Calculated properties

| Crystal | Space group | Case | Method | Result |
|---|---|---|---|---|
| NiNbGe2 | P4/nmm | (101) surface, 10.1 Å film | PET-OMat-S (machine-learned potential) | surface energy 1.55 J/m² |
| (11-20)-oriented rhombohedral SnPb4SeTe4 surface | R-3m, No. 166 | 4.5 Å film | LDA | electron affinity 3.85 eV |